DFT results

crystal & case & theory & remark & result \\
\hline
isolated neutral Ni–Xe diatomic system & lowest electronic state found, relative to the separated-atom limit & scalar-relativistic LDA & not checked against measurements & interaction energy (0.3 Å apart) 9188.6 eV; interaction energy (0.35 Å apart) 6170.4 eV; interaction energy (0.4 Å apart) 4331.7 eV; interaction energy (0.45 Å apart) 3077.5 eV; interaction energy (0.5 Å apart) 2191.8 eV; interaction energy (0.6 Å apart) 1188.6 eV \\
amorphous InGaZnO4 & O atom (bonded to 2 Ga and 1 Zn; 2.19 Å from the defect) at interstitial H (charge -1; as a hydroxyl; nearest metals Ga at 2.4 Å, Ga at 2.5 Å, Zn at 2.8 Å, Ga at 2.9 Å and Ga at 3.1 Å) & HSE06 on r2SCAN geometries & such values missed their lab check; a learned potential made the glass; metals trap two of the electrons, and in HSE06 such forms are almost never as stable as charge +1 & quadrupole coupling C_Q of ¹⁷O 5.65 MHz \\
oxygen-vacancy–nitrogen complex near the interface of an amorphous Al2O3 film on amorphous In3GaZn2O8 & 6.7 Å into the a-In3GaZn2O8 from interface 2 & HSE & one site in one model & net spin moment (charge state -1) 0.00 μB; length of the N atom's shortest bond, to In (charge state -1) 2.086 Å; intrinsic atomic orbital (IAO) charge of the N atom (charge state -1) -0.94 e \\
180° ferroelectric domain wall lying in the (11-20) plane of wurtzite CuBr & armchair IDB & GGA-PBEsol & not checked against measurements & wall energy 9 mJ/m²; barrier for the whole wall to move one step 56.4 mJ/m²; change in polarization across the wall 60.4 μC/cm² \\